Calculated properties

Ni3Rh4Ge (I4/mmm) was studied in DFT-r2SCAN, where its energy of formation equals -0.13 eV per atom.
hexagonal Rh2Ga (P63/mmc) was studied in DFT-r2SCAN, where its energy of formation equals -0.42 eV per atom.
Within r2SCAN+rVV10, tetragonal Ba2SrSbN (P4/mmm) is found to have an energy of formation of -1.08 eV per atom.
Within DFT-r2SCAN, monoclinic Ca5CdO6 (C2/m) is found to have an energy of formation of -2.90 eV per atom.
rhombohedral Rb3Ho3ThTe8 (R-3m) was studied in r2SCAN+rVV10, where its energy of formation equals -1.59 eV per atom.
Within r2SCAN+rVV10, monoclinic K2Tl3Cl5 (C2/m) is found to have an energy of formation of -1.58 eV per atom.
Within DFT-r2SCAN, BaMgIn2Ga (I-4m2) is found to have an energy of formation of -0.44 eV per atom.
Within r2SCAN+rVV10, Na2AgSbCl6 (R3) is found to have an energy of formation of -1.40 eV per atom.
Within DFT-r2SCAN, orthorhombic MnFe5Al4 (Pmm2) is found to have an energy of formation of -0.17 eV per atom.
Within r2SCAN+U, cubic NpVF6 (Fm-3m) is found to have an energy of formation of -3.60 eV per atom.
Within r2SCAN+rVV10, CsCuUS4 (P21/m) is found to have an energy of formation of -1.23 eV per atom.
monoclinic C13H11Cl2N3O3 (P21) was studied in r2SCAN+rVV10, where its energy of formation equals -0.21 eV per atom.
Within r2SCAN+rVV10, tetragonal Ag4ZrSe4 (I-42m) is found to have an energy of formation of -0.53 eV per atom.
rhombohedral Ba3CdPtO6 (R-3c) was studied in DFT-r2SCAN, where its energy of formation equals -2.15 eV per atom.
Within DFT-r2SCAN, tetragonal AlOF (P41212) is found to have an energy of formation of -3.50 eV per atom.
Sc4Mg2Hf (Cmmm) was studied in DFT-r2SCAN, where its energy of formation equals 0.08 eV per atom.
Ag2InSn2 (P-1) was studied in DFT-r2SCAN, where its energy of formation equals 0.09 eV per atom.
Within r2SCAN+rVV10, RbNa4Br5 (C2/m) is found to have an energy of formation of -1.81 eV per atom.
monoclinic Zn11AlSn (C2/m) was studied in DFT-r2SCAN, where its energy of formation equals 0.09 eV per atom.
tetragonal Ba2AgIn4Sn3 (P-4m2) was studied in DFT-r2SCAN, where its energy of formation equals -0.42 eV per atom.
Within r2SCAN+rVV10, cubic ordered Mg0.75Cd0.25Po (P-43m) is found to have an energy of formation of -0.62 eV per atom.
Within DFT-r2SCAN, PdCu4Al5 (P4/mmm) is found to have an energy of formation of -0.33 eV per atom.
Os2B3 (P63/mmc) was studied in DFT-r2SCAN, where its energy of formation equals -0.27 eV per atom.
Within DFT-r2SCAN, CsAg2HgF8 (P-1) is found to have an energy of formation of -1.64 eV per atom.